Simulation summary

Formula	Symmetry	Method	Remark	Enthalpy of mixing ΔH_mix from the P-1 end members KLi3PbO4 and NaLi3PbO4 [meV/atom]
triclinic KNaLi6Pb2O8	P1, no. 1	DFT-r2SCAN	doubtful: the cell and its end members may not have kept one structure	9.394